{"formula": "orthorhombic HfO2 (hafnium oxide)", "sg": "Pca21", "case": "Ti-O pair (Ti_Hf–O_i), in its lowest form at each charge", "xc": "DD-r2SCAN", "remark": "not checked against measurements", "charge-state transition level (0/2-) referenced to the VBM [eV]": 2.78, "pressure dependence of the (0/-2) level above E_V, d(E_T − E_V)/dP [meV/GPa]": 5, "linear pressure coefficient of E_CBM − ε(0/-2) [meV/GPa]": 6}
{"formula": "monoclinic GaAl7N8", "sg": "Cm", "case": "Ti-on-Ga substitution (TiGa), an ordered alloy", "xc": "DD-RSH-CAM", "remark": "less sure for a partly filled d or f shell; this method missed its lab check", "charge-state transition level (+/0) referenced to the VBM [eV]": 3.87, "charge-state transition level (+/0) under the CBM [eV]": 2.11, "charge-state transition level (0/-) referenced to the VBM [eV]": 5.45, "charge-state transition level (0/-) under the CBM [eV]": 0.53}
{"formula": "beta-molybdenum disilicide", "sg": "P6222", "case": "B-on-Si substitution (BSi)", "xc": "HSE06 + a hydrogenic model with r2SCAN's band mass", "remark": "an unsure finite-size correction; this method missed its lab check", "charge-state transition level (0/-) referenced to the VBM [eV]": 0.00, "charge-state transition level (0/-) under the CBM [eV]": 0.54}
{"formula": "triclinic HfZrO4 (HZO)", "sg": "P-1", "case": "Mg interstitial (Mg_i), an ordered alloy", "xc": "DFT-HSE06", "remark": "the carriers may be the host's own; a lower state may be missing; a charge may not be stable; the host's gap may be too narrow; this method missed its lab check", "charge-state transition level (2+/+) referenced to the VBM [eV]": 4.77, "charge-state transition level (2+/+) under the CBM [eV]": 0.68, "charge-state transition level (+/0) referenced to the VBM [eV]": 4.92, "charge-state transition level (+/0) under the CBM [eV]": 0.53}